DFT results

Compound & Symmetry & Case & Method & Median speed (heat carriers along the best direction) [km/s] & Median lifetime (heat carriers along the best direction) [ps] \\
\hline
Ho(SeO3)Cl & Pnma & at T = 300 K & r²SCAN & 2.1 & 6.1 \\